Task: estimate the r2SCAN+rVV10 result for a film of hexagonal SrP(10-10) on tetragonal BaTiO3(100).
Answer: work of separation 1.60 J/m², shortest distance across 2.31 Å and interface dipole -1.08 eV

Q: What does r2SCAN+rVV10 give for a film of cubic AcH2(110) on tetragonal Cr5B3(101)?
A: The work of separation is 2.63 J/m², the shortest distance across is 1.73 Å and the contact potential is -2.53 eV.